We ran PET-OMat-S (machine-learned potential) on Y2AlBN4 (Pm, no. 6) (remark: without LO-TO splitting) and found that its highest zone-center phonon is 1125 cm-1. When Mg2CdZnSe4 (R-3m) is calculated with MACE-MPA-0 (machine-learned potential), the elastic constant C44 is 26.60 GPa, the Poisson's ratio (Hill average) is 0.311, the longitudinal speed of sound in a polycrystal is 4.339 km/s, the transverse speed of sound in a polycrystal is 2.271 km/s and the elastic Debye temperature is 273.3 K. We ran WC on In2PSb (P4/mmm, no. 123) and found that its density of states within about 0.2 eV of the Fermi level is 0.571 states/eV per atom and its mean Fermi velocity is 7.562 10⁵ m/s. When MgZnSe2 (P3m1) is calculated with MACE-MPA-0 (machine-learned potential), the volume is 25.5 Å³/atom.